DFT results

1. bare Mo(110) as against amorphous SiO₂ with 4.1 × 10¹⁴ OH/cm², initial uptake of bis(diethylamino)silane after the inhibitor aniline (100 Pa; a layer with a one-molecule gap in each cell wherever it stays), precursor partial pressure 10 Pa: transition-state theory on r2SCAN+rVV10 (no better than guessing on published processes) (remark: this method missed its lab check on sticking probabilities; first steps on ideal surfaces, not a film's selectivity; one patch of a glass that a learned potential made; the reference surface relaxed to a lower form; the slab has a lower form; this approach missed its lab check on selectivity; uptake on Mo(110) may be too high) log10 uptake rate on Mo(110) minus log10 uptake rate on SiO₂ at 150 °C 0.3, log10 uptake rate on Mo(110) minus log10 uptake rate on SiO₂ at 250 °C 1.5, log10 uptake rate on Mo(110) minus log10 uptake rate on SiO₂ at 350 °C 2.6